(10-11)-oriented Co6Ru surface [R-3], thickness t = 4.1 Å / r2SCAN / mean distance to the nearest neighbour 2.358 Å / distance between the film's outermost nuclei 3.187 Å / shortest distance between two atoms 2.319 Å
(010)-oriented zinc metatitanate surface [Cmc21], thickness t = 20.5 Å / HISS / ionization energy 7.75 eV
(001)-oriented Al3Pt2Sr2 surface [C2/m], thickness t = 6.5 Å / PBEsol / surface energy 1.24 J/m2
Ba2SrAl2As4 [C2/m], (010) surface, 8.3 Å film / PBEsol / electron affinity 3.22 eV
MoZrHfN3 [P63mc], N-site C (next to 3 Hf and 3 Mo), 1 out of 24 / PBEsol / substitution energy 0.78 eV
(110)-oriented La2MgCa surface [P4mm], thickness t = 7.8 Å / LDA (remark: doubtful) / density of states within about 0.2 eV of the Fermi level 1.391 states/eV per atom
lithium carbodiimide [I4/mmm] / PBEsol / theoretical smallest direct gap 3.645 eV
Hf3Ge2 [P4/mbm], Ge-site Ru, 1 out of 12 / HSE06 / substitution energy 1.44 eV
(11-20)-oriented MoTi3C3N surface [R3m], thickness t = 6.0 Å / r2SCAN / mean distance to the nearest neighbour 2.009 Å / distance between the film's outermost nuclei 4.636 Å / shortest distance between two atoms 1.962 Å
AuPd4W [Pmmm] / GAM / density of states within about 0.4 eV of the Fermi level 0.589 states/eV per atom
Be3Nb [R-3m], W substituting for Nb (16-fold site), 1 in 12 / HSE06 (remark: doubtful: it includes the strain energy of another functional's geometry) / substitution energy -0.08 eV
alpha-copper(II) pyroarsenate, O-site Cl (site 1 of 4), 1 out of 28 / HSE06 (remark: not the ground state; doubtful: the run may have ended in a false, metastable or unconverged electronic or spin state) / substitution energy 3.76 eV
ordered W0.5Mo0.5SSe0.5Te0.5 [P3m1], neutral Mo vacancy (next to 6 Te), vs. pure elements, 36 atoms/cell / optPBE-vdW (remark: doubtful: it includes the strain energy of another functional's geometry) / defect formation energy 1.95 eV
PdIrAg6Ru [Imm2] / SevenNet-l3i5 (machine-learned potential) / volume 17.2 Å³/atom
Mg3RhAg2 [P4/mmm] / PBEsol / density of states within about 0.2 eV of the Fermi level 0.295 states/eV per atom / shear modulus (Hill average) 42.00 GPa / Young's modulus (Hill average) 108.1 GPa / elastic constant C11 132.6 GPa / elastic constant C12 61.01 GPa / elastic constant C13 70.52 GPa
A15 triniobium tin, Nb-site Y, 1 out of 24 / PBEsol / density of states within about 0.4 eV of the Fermi level 1.129 states/eV per atom
In2Y6N [Fm-3m] / PBEsol / density of states within about 0.2 eV of the Fermi level 0.692 states/eV per atom / shear modulus (Hill average) 44.49 GPa / Young's modulus (Hill average) 109.0 GPa / elastic constant C11 115.5 GPa / elastic constant C12 41.17 GPa / elastic constant C44 50.18 GPa
ordered W0.875Mo0.125N [P2], neutral N vacancy (site 3 of 3), vs. pure elements, 32 atoms/cell / r2SCAN+SOC (remark: doubtful: it includes the strain energy of another functional's geometry) / defect formation energy -0.13 eV
H2CuSe2O6 [P21/c], Bi substituting for Cu, 1 in 4 / PBE0 (remark: not the ground state) / theoretical widest gap near the Fermi level 2.597 eV / net spin moment of the cell 2 μB / largest spin moment on one atom 0.614 μB
Ni2PtCo [I-4m2] / MACE-MPA-0 (machine-learned potential) / volume 12.3 Å³/atom
HfIr8 [I4/mmm], (100) surface, 8.2 Å film / LDA / work function 4.73 eV
Sc5As4Se [I4/m], neutral Sc vacancy (next to 5 As and 1 Se), vs. pure elements, 30 atoms/cell / r2SCAN+SOC (remark: doubtful: it includes the strain energy of another functional's geometry) / defect formation energy 4.08 eV
Hf4SnC2Bi [P-6m2] / PBEsol (remark: doubtful) / density of states within about 0.4 eV of the Fermi level 0.384 states/eV per atom
Ni2PdPtSiGe3 [Pm] / MACE-MPA-0 (machine-learned potential) / energy of formation -0.42 eV/atom